DFT results

Calculations on ZnCdC2N4 in P2/m with AM05 (remark: doubtful: it includes the strain energy of another functional's geometry) yield a mixing energy relative to CdCN2 and ZnCN2 in the R-3m structure of 18.02 meV per atom. Calculations on ZnCd2C3N6 in C2/m with vdW-DF-cx (remark: doubtful: it includes the strain energy of another functional's geometry) yield a mixing energy relative to CdCN2 and ZnCN2 in the R-3m structure of 7.456 meV per atom.